| formula | system | method | remark | quadrupole coupling eQVzz/h of ⁷⁵As [MHz] | net spin on the atom (in its Voronoi cell) [electrons] |
|---|---|---|---|---|---|
| cubic gallium arsenide | hydrogen interstitial (H_i), charge 0, spin 1/2, about C3v symmetry, nucleus: As with 4 Ga at 2.43 to 2.46 Å, 3.63 Å from the atom with the most spin, mean of 3 alike | r²SCAN on HSE06 geometries | this charge is never the stable one | -13.5 | 0.011 |